{"formula": "orthorhombic Ag2SnTe2Se", "sg": "Cmc21", "xc": "HSE", "theoretical E_g (direct) [eV]": 0.54}